Computed values

1. MeCHO adsorbed on amorphous HfO2 with 6.7 OH per nm², intact molecule, surface coverage 0.84 nm^-2: ωB97M-V//r²SCAN+rVV10 (remark: not checked against measurements; one small patch, and a learned potential made the glass; a bond of the surface opens) ΔE_ads (negative means binding) -1.16 eV
2. Mo(C₆H₆)(NH₃)* → Mo(C₆H₆)* + NH₃* on the Mo/N-terminated β-Mo₂N(001) surface: optB88-vdW//rev-vdW-DF2 (remark: this method puts whole depositions too far uphill; close to its periodic image, so may depend on the cell's size; the program warned about an electronic state) reaction energy E_rxn, non-interacting separate adsorbates -0.12 eV
3. CH₃CCHC on Si-terminated HfSi(210) (b < c < a setting): rev-vdW-DF2 q_Bader(ads) -2.32 e, work function shift on adsorption at 1 adsorbate per 1.07 nm² -0.36 eV, highest harmonic vibrational frequency of the adsorbate 3000 1/cm
4. conversion of CH₃C(O)OOH and GeHF(GeH₃)₂ to CH₃COOH and GeHF(GeH₃)(OGeH₃) in an aqueous medium, pure water as a continuum only, non-dissociated solutes at 1 mol/L: PBE0-D3(BJ)/SMD//B3LYP-D4 (remark: checked against only a few measurements) reaction Gibbs energy ΔrG at 25 °C -352.0 kJ mol⁻¹
5. CH₃CH(CH₃)C(CH₃)CH₃ adsorbed on the Ru(0001) surface: optB88-vdW//rev-vdW-DF2 (remark: the same calculation in rev-vdW-DF2 missed its lab check; some starts fell apart, so it may be short-lived) energy of formation from CH₄(g) and H₂(g) 3.17 eV
6. H₂O adsorbed on the Co/Si-terminated CoSi₂(110) surface: detailed balance with unit sticking on RPBE//rev-vdW-DF2 (remark: the same calculation in rev-vdW-DF2 missed its lab check on binding energies) common logarithm of the desorption rate coefficient k_des in s⁻¹ at 200 °C 13.5, common logarithm of the desorption rate coefficient k_des in s⁻¹ at 300 °C 13.6, common logarithm of the desorption rate coefficient k_des in s⁻¹ at 400 °C 13.7
7. OH-terminated amorphous SiO₂ (4.1 OH nm⁻²), reaction O-H* + Ru(tmm)(CO)3 → O-Ru(CO)3(tmm·H)* (Ru(tmm)(CO)3 = tricarbonyl(trimethylenemethane)ruthenium) at a full inhibitor layer of pivalic acid (bound by tBuCOOH + OH* → C5H9O2* + H2O; 2.8 per nm²), lateral cell area: 1.45 nm²: HSE06-D3(BJ)//r²SCAN+rVV10 (remark: not checked against measurements; one patch of a glass that a learned potential made; the slab has a lower form) transition-state energy relative to the separated reactants 1.86 eV, surface reaction barrier starting from the adsorbed state 2.50 eV, ΔE‡ shift of the TS level by the inhibitor (inhibited − uninhibited, best site on each) 1.74 eV, ΔEr for forming the adsorbed products from the non-interacting reactants 0.60 eV
8. cyclic CH₂CH₂CH₂CH₂CH₂CH₂CH₂CH adsorbed on the Ir(211) surface: optB88-vdW//rev-vdW-DF2 (remark: the same calculation in rev-vdW-DF2 missed its lab check) energy of formation from CH₄(g) and H₂(g) 4.56 eV
9. reaction SbH₂(NCO)(g) + e⁻ → SbH(NCO)⁻(g) + H(g): r²SCAN-D4//ωB97X-D3(BJ) (remark: not checked against measurements) thermodynamic energy threshold E_thr at 0 K 0.96 eV
10. aqueous cleavage of the Sn-O bond of Sn(CH3)(OH)2-OSn(OH)2CH3 (a cluster model of a tin-oxo resist) by two HF, pathway with the new ligand coordinating to the metal first, 3 additional explicit waters, preformed etchant complex at 1 mol/L: PBE0-D3(BJ)/SMD//B3LYP-D4 (remark: this method missed its lab check; the metal has fewer neighbors than in many solids, so may react far more easily than its film; the metal may hold too few waters; ωB97M-V's barriers on metals are below measured ones; forms with a further bridge, which can be much lower, were left out) overall free-energy barrier ΔG‡ (25 °C, largest climb from the reactants or any earlier minimum) 32.5 kJ mol⁻¹, log10 of the Eyring rate constant per bond (s⁻¹) at 25 °C and 1 M preassociated etchant 7.1
11. wurtzite GaN (space group #186), Moᵢ defect, total magnetization (μB): 2 for q = +4, 3 for q = +3, metastable minimum for q = +4: HISS (remark: an unsure charge correction; this method missed its lab check) (+4/+3) charge transition level above the VBM 0.51 eV, (+4/+3) charge transition level below the CBM 3.54 eV
12. interstitial Ir in amorphous SiO₂, most stable site in each amorphous cell, cell-averaged: PBEsol on r²SCAN geometries (remark: not checked against measurements; a learned potential made the glass) (0/−1) charge transition level above the VBM 3.57 eV